First-principles data

compound; case; functional; remark; result
amorphous In-Zn oxide (In:Zn = 5:1); "O atom (bonded to 3 In and 1 Zn; 2.63 Å from the defect) at an O vacancy holding two H (charge 0; as two H on metals; the missing O was bonded to 4 In and 1 Zn; nearest metals Zn at 1.7 Å, In at 2.4 Å, In at 2.6 Å, In at 2.7 Å and In at 2.7 Å)"; DFT-r2SCAN; "such values missed their lab check; a learned potential made the glass"; "quadrupole coupling C_Q of ¹⁷O -1.61 MHz; field-gradient asymmetry η 0.87"
gaseous Ge(NH2)4; name: tetraaminogermane; ωB97M-V//ωB97X-D3(BJ); -; change in the cation's energy on relaxing from the neutral's geometry -0.65 eV
a-InGaZnO4 model prepared by cooling at 3 K/ps; Zn atom (bonded to 4 O at 1.94 to 2.08 Å), pristine, quenched model 7; HSE06 on r2SCAN geometries; "such values missed their lab check; a learned potential made the glass"; quadrupole coupling C_Q of ⁶⁷Zn 23.2 MHz
a free-standing (101) film of 4 cation layers cut from polar orthorhombic (Pca21) Hf0.5Zr0.5O2; polar axis c, Hf and Zr in alternate planes, with 3 H2O taken up on each face and 1 × (H⁺ taken off on the positive face and H⁺ added on the negative face) per 37 Å² cell; LDA on r2SCAN+rVV10 geometries; "not checked against measurements; sensitive to the arrangement of H"; vacuum level at the polarization's positive face minus that at its negative face 0.96 eV
Br-covered Ag(100) at a coverage of 18.1 Br atoms/nm², starting from the clean surface; removal of one surface atom as Ag(g), 1.33 nm² surface cell; RPBE//r2SCAN+rVV10; "not checked against measurements; a rebuilt layer, which a real surface needn't reach; an upper bound"; removal energy (at the easiest site found, with any ligands taken from the surface) 2.47 eV
aniline adsorbed on chlorinated monoclinic HfO2(-111), with 2.3 terminal Cl and 6.9 bridging Cl per nm²; molecular adsorption, coverage 0.76 nm⁻²; HSE06-D3//r2SCAN+rVV10; not checked against measurements; adsorption energy (negative if bound) -0.76 eV
organosilicate glass (SiCOH) with 25% of its bridges as Si-CH2-Si (Si32C16O48H32 model); reaction Si-C + HF → Si-F + H-C of one molecule with one Si-C bond, precursor complex at one representative site, r(Si–C) = 1.86 Å, first shell of attacked Si: 2 O + 2 C, of leaving C: 2 H + 2 Si, at 107°, 110° and 115° from the C–Si bond; r2SCAN+rVV10; the glass is a bond-switching model; "Bader charge of the attacked Si 3.04 e; Bader charge of the leaving C -1.44 e; Bader charge of the molecule's F -0.80 e; Bader charge of the transferred H 0.74 e"
Ga2O3 in the amorphous phase; O atom (bonded to 3 Ga at 1.87 to 1.98 Å), pristine, quenched model 4; LAK on r2SCAN geometries; "such values missed their lab check; a learned potential made the glass"; quadrupole coupling C_Q of ¹⁷O 4.67 MHz
amorphous In-Ga-Zn oxide (In:Ga:Zn = 1:1:4); "Zn atom (with a share of the trapped electrons; neighbours O at 1.94, 2.02 and 2.26 Å; nearest metal Ga at 2.62 Å; 1.51 Å from the defect) at an O vacancy (charge 0; the missing O was bonded to 1 In, 1 Ga and 1 Zn; nearest metals Ga at 1.4 Å, Zn at 1.5 Å, In at 2.8 Å, Ga at 3.3 Å and Zn at 3.5 Å)"; DFT-r2SCAN; "not checked against measurements; a learned potential made the glass; with the core hole its sign may differ"; "initial-state Zn 1s binding-energy shift (relative to its element's mean in the defect-free film) 0.48 eV; initial-state Zn 1s binding-energy shift (relative to the same atom without the defect) 0.85 eV"
β-Si3N4(0001) with 6.0 NH2 and 6.0 NH per nm²; band of the antisymmetric deformation of CH3 bonded to C (2 modes per cell) at the reacting site after the step N-H* + Si(nPr)Cl3 → N-Si(nPr)Cl2* + HCl, 1.5 nm² cell; r2SCAN+rVV10; "such values missed their lab check in r2SCAN+rVV10; the product may have lower forms"; "harmonic wavenumber of the band's lowest mode 1479 cm-1; harmonic wavenumber of the band's highest mode 1487 cm-1"
hydroxylated monoclinic ZrO2(-111), with 4.5 bridging OH per nm²; tetrakis(dimethylamido)zirconium adsorbed, 1.33 nm² cell; rev-vdW-DF2//r2SCAN+rVV10; "not checked against measurements; includes a rearrangement of the surface"; molecular adsorption energy (negative if bound) -2.44 eV
ABC-type thermal ALD of NiSi2 (A = Ni(Me-amd)2, B = Si2Cl6, C = H2) on NiSi2(111) with Si termination; doses: 10 Pa for 2 s then 100 Pa for 10 s then 100 Pa for 10 s, with 5 s purges, Me-amd: N,N'-dimethylacetamidinate; a mean-field microkinetic model on optB88-vdW//rev-vdW-DF2 (worse than guessing on published processes); "this model missed its lab check; growth from the precursor alone may be false; the precursor already loosens a ligand as it lands; the model has no sink for the precursor's carbon, so any that stays limits growth; saturation is unsure, as dense layers rebuild the surface; no growth of NiSi2, with solid C favoured; that may be false, as this functional puts deposition too far uphill; not yet steady"; "net Ni growth per cycle (100 °C) 0.0081 atoms/nm²; net Si growth per cycle (100 °C) 0.00 atoms/nm²; net Ni growth per cycle (200 °C) 0.00 atoms/nm²; net Si growth per cycle (200 °C) 0.00 atoms/nm²"
cubic dysprosium sesquioxide; H(i) center, at the chemical-potential limit giving the lowest formation energy, Δμ(H) = -0.71 eV (elemental reference); r2SCAN with HSE06 band edges; "a lower state may be missing; the guest's 4f shell is frozen; not checked against measurements"; "formation energy with Fermi level at valence band top (charge +1) -1.96 eV; formation energy with Fermi level at valence band top (charge -1) 4.76 eV; formation energy with Fermi level in mid gap 0.77 eV"
clean NiAl(110); "Br atom (in Br3Si; bonded to Si, and to Al of the surface) of reacted SiBr4 (split into Br3Si (on Al and Ni) and Br (on Al and Ni)), adsorbate coverage of 1.08 per nm²"; PBEsol ΔSCF on r2SCAN+rVV10 geometries; "its lab check passed, but had no case like this; other products may be lower"; core-level Br 3d5/2 binding energy (from the Fermi level, calibrated to one measured line) 69.33 eV
a-InGaZnO (In:Ga:Zn = 3:1:2); Ga atom (bonded to 4 O at 1.82 to 1.93 Å), pristine, quenched model 5; DFT-r2SCAN; "such values missed their lab check; a learned potential made the glass; the sign means little, as η is near 1"; "quadrupole coupling C_Q of ⁷¹Ga 16.0 MHz; field-gradient asymmetry η 0.96"
gaseous In(AsH3)⁻; triplet, anion of: (arsine)indium; PBE0-D3(BJ)//ωB97X-D3(BJ); the singlet is spin-contaminated, so the true gap is probably about twice this; electronic energy of the singlet relative to the triplet 0.15 eV